Computed values

Fe3Ni3Se8 (C2/m), -3% biaxial strain in the (001) plane by LDA -> longest Se–neighbour distance in the first coordination sphere 2.450 Å, ε⊥ (normal to the (001) plane) 2.546 %
Mn2SeTe (P2/m), -3% uniaxial strain along [001] by r2SCAN -> longest Se–neighbour distance in the first coordination sphere 2.844 Å, strain averaged over the two transverse directions 0.728 %